Task: estimate the HSE06 hybrid DFT result for tetragonal CaMgGa3 in I-4m2.
Answer: calculated bandgap 0.00 eV

Q: What does DFT-LDA give for cubic ordered Mg0.25Hg0.75Se in P-43m?
A: The calculated bandgap is 0.00 eV.

Q: What does ωB97X give for trigonal InAl2N3 in P-3m1 (pressure: 3 GPa)?
A: The calculated bandgap is 8.79 eV.

Task: estimate the r2SCAN meta-GGA result for rhombohedral Cs2K2ZnAs2 in R-3m.
Answer: calculated bandgap 1.13 eV

Task: estimate the HSE12 result for tetragonal SiSe2 (silicon(IV) selenide) in I-42d.
Answer: calculated bandgap 3.72 eV
In experiments on SiSe2 (phase not stated), the band gap is 2.4 eV.

Q: What does HSE06 hybrid DFT give for Nb2RuNi in P4/mmm?
A: The calculated bandgap is 0.00 eV.

Q: What does MS-PBEl give for tetragonal ordered BeSe0.5Te0.5 in P-4m2?
A: The calculated bandgap is 2.28 eV.

Q: What does HSE06 hybrid DFT give for tetragonal CsAuH3 in I4/mmm?
A: The calculated bandgap is 3.67 eV.

Task: estimate the HSE06 hybrid DFT result for Ruddlesden–Popper NaLaTiO4.
Answer: calculated bandgap 3.96 eV

Task: estimate the GW (G0W0 from r²SCAN) result for trigonal Ca2NH (dicalcium nitride hydride) in P-3m1.
Answer: calculated bandgap 2.72 eV

Q: What does HSE06+D3(BJ) give for CdI2-type SiS2 in P-3m1?
A: The calculated bandgap is 2.24 eV.

Task: estimate the PBEsol+DMFT result for orthorhombic CsNaTiO3 in Cmcm.
Answer: calculated bandgap 4.78 eV

Task: estimate the MS1 result for cubic CaGa3 in Pm-3m.
Answer: calculated bandgap 0.00 eV

Task: estimate the mBEEF result for trigonal Th2N2Se in P-3m1.
Answer: calculated bandgap 1.85 eV

Q: What does r2SCAN meta-GGA give for triclinic ordered Al0.5Ga1.5STe2 in P1?
A: The calculated bandgap is 1.95 eV.

Task: estimate the MS-B86bl result for orthorhombic CrRh in Pmma (pressure: 6 GPa).
Answer: calculated bandgap 0.00 eV